{"formula": "VCu3", "sg": "P63/mmc", "xc": "r2SCAN", "average volume per atom [Å³/atom]": 12.5}
{"formula": "CdSb2", "sg": "P-3m1", "xc": "TM", "average volume per atom [Å³/atom]": 26.8}
{"formula": "ordered Ba1.5Sr0.5MgSi2O7", "sg": "Cm, #8", "case": "uniaxial strain ∥ [010]: +1%", "xc": "rigid-ion Morse (force field)", "average volume per atom [Å³/atom]": 15.5}
{"formula": "Al2MnGe", "sg": "P6_3/mmc, #194", "xc": "MACE-MPA-0 (machine-learned potential)", "average volume per atom [Å³/atom]": 14.4}
{"formula": "ordered Hg0.5Zn0.5Se", "sg": "Cm, #8", "case": "uniaxial strain ∥ [11-20]: -0.75%", "xc": "PET-MAD-S 1.6 (machine-learned potential)", "average volume per atom [Å³/atom]": 26.0}
{"formula": "Mo5WN3", "sg": "P3m1, #156", "xc": "r2SCAN", "average volume per atom [Å³/atom]": 12.0}
{"formula": "Pt4CdCa2Ge3", "sg": "P-4m2, #115", "xc": "MS-B86bl", "average volume per atom [Å³/atom]": 19.4}
{"formula": "Zr2AgAuCd4", "sg": "Amm2", "xc": "HSE06", "average volume per atom [Å³/atom]": 20.5}
{"formula": "Co4RuNi", "sg": "P-6m2", "xc": "r2SCAN+rVV10", "average volume per atom [Å³/atom]": 11.2}
{"formula": "Ga6SbN2As5", "sg": "Cm", "xc": "PET-OMat-S (machine-learned potential)", "average volume per atom [Å³/atom]": 20.5}
{"formula": "Sn3InNi2", "sg": "P4_2/mcm, #132", "xc": "PET-OMat-S (machine-learned potential)", "average volume per atom [Å³/atom]": 20.4}
{"formula": "PbNi6Cr", "sg": "P4/mmm, #123", "xc": "MACE-MPA-0 (machine-learned potential)", "average volume per atom [Å³/atom]": 12.5}